Simulation summary

PBE+D3(BJ) gives AuBiNF [P3m1] a theoretical density of 9.745 g/cm3, an average nearest-neighbor distance of 2.267 Å, a lattice constant a of 3.522 Å, a lattice parameter c of 6.964 Å and a mean bond length between the N site and its 4 nearest neighbours of 2.138 Å.
DFT-PBEsol predicts that TaCuCoAl [P4mm] has a theoretical density of 10.53 g/cm3, an average nearest-neighbor distance of 2.505 Å, a lattice constant a of 2.815 Å, a lattice parameter c of 6.577 Å and a mean bond length between the Cu site and its 14 nearest neighbours of 2.783 Å.
DFT-r2SCAN predicts that pyrochlore Y2Hf2O7 [Fd-3m] (uniaxial [001] strain of +2%) has a theoretical density of 7.484 g/cm3, an average nearest-neighbor distance of 2.118 Å, a smallest first-neighbour distance of oxygen of 2.060 Å, a largest O–ligand distance in the first coordination shell of 2.267 Å and an average lateral strain of -0.484 %.
DFT-PBEsol predicts that TiBiSc2O6 [R3] has a theoretical density of 5.975 g/cm3, an average nearest-neighbor distance of 2.038 Å, a lattice constant a of 5.454 Å, a lattice parameter c of 14.33 Å and a mean bond length between the Sc site and its 6 nearest neighbours of 2.131 Å.
DFT-PBEsol predicts that Hf2GeSn [R3m] has a theoretical density of 10.44 g/cm3, an average nearest-neighbor distance of 2.754 Å, a lattice constant a of 3.594 Å, a lattice parameter c of 23.38 Å and a mean bond length between the Hf site and its 4 nearest neighbours of 2.902 Å.
DFT-PBE predicts that BaAl2HfO6 [R32] has a theoretical density of 6.912 g/cm3, an average nearest-neighbor distance of 2.016 Å, a lattice constant a of 5.401 Å, a lattice parameter c of 13.29 Å and a mean bond length between the Ba site and its 3 nearest neighbours of 2.513 Å.
DFT-PBEsol predicts that LuBa2Cu3O7 [Pmmm] has a theoretical density of 7.486 g/cm3, an average nearest-neighbor distance of 2.063 Å, a lattice constant a of 3.770 Å, a lattice parameter b of 3.856 Å, a lattice parameter c of 11.48 Å and a mean bond length between the Lu site and its 8 nearest neighbours of 2.350 Å. Experiment gives LuBa2Cu3O7 (Pmmm) c = 11.67 Å (epitaxial (001) MOCVD film on LaAlO3, oxygen annealed, XRD, on the paper's own axes).
r2SCAN+D3(BJ) predicts that CdIn2SnO6 [P-3m1] has a theoretical density of 6.935 g/cm3, an average nearest-neighbor distance of 2.112 Å, a lattice constant a of 3.560 Å, a lattice parameter c of 12.15 Å and a mean bond length between the In site and its 4 nearest neighbours of 2.100 Å.
DFT-r2SCAN gives Ta3MoO6 [R3] a theoretical density of 10.78 g/cm3, an average nearest-neighbor distance of 2.093 Å, a lattice constant a of 4.851 Å, a lattice parameter c of 16.67 Å and a mean bond length between the Ta site and its 6 nearest neighbours of 2.117 Å.
DFT-PBEsol gives WCuAl4 [Cmme] a theoretical density of 6.082 g/cm3, an average nearest-neighbor distance of 2.566 Å, a lattice constant a of 5.052 Å, a lattice parameter b of 8.942 Å, a lattice parameter c of 8.589 Å and a mean bond length between the W site and its 2 nearest neighbours of 2.526 Å.
DFT-PBE predicts that NiCu [Cmmm] has a theoretical density of 8.891 g/cm3, an average nearest-neighbor distance of 2.461 Å, a lattice constant a of 2.622 Å, a lattice parameter b of 4.166 Å, a lattice parameter c of 4.181 Å and a shortest interatomic distance involving Ni of 2.461 Å.
DFT-PBE gives YGaN2 [P4/mmm] a theoretical density of 6.017 g/cm3, an average nearest-neighbor distance of 2.331 Å, a lattice constant a of 3.324 Å, a lattice parameter c of 4.662 Å and a mean bond length between the Ga site and its 6 nearest neighbours of 2.344 Å.
DFT-PBE predicts that Ru3PtVSi5 [P4mm] has a theoretical density of 8.764 g/cm3, an average nearest-neighbor distance of 2.521 Å, a lattice constant a of 2.972 Å, a lattice parameter c of 14.79 Å and a mean bond length between the V site and its 14 nearest neighbours of 2.718 Å.
DFT-r2SCAN predicts that Au4InBi [R3] has a theoretical density of 14.78 g/cm3, an average nearest-neighbor distance of 2.876 Å, a lattice constant a of 5.631 Å, a lattice parameter c of 13.65 Å and a mean bond length between the Bi site and its 16 nearest neighbours of 3.334 Å.
DFT-PBE gives Hf2MoWSi8 [C222] a theoretical density of 7.980 g/cm3, an average nearest-neighbor distance of 2.550 Å, a lattice constant a of 8.582 Å, a lattice parameter b of 8.660 Å, a lattice parameter c of 4.824 Å and a mean bond length between the Hf site and its 14 nearest neighbours of 2.896 Å.
DFT (LDA) gives YAu4In [F-43m] a theoretical density of 14.26 g/cm3, an average nearest-neighbor distance of 2.889 Å, a lattice constant a of 7.730 Å and a mean bond length between the Au site and its 6 nearest neighbours of 2.733 Å.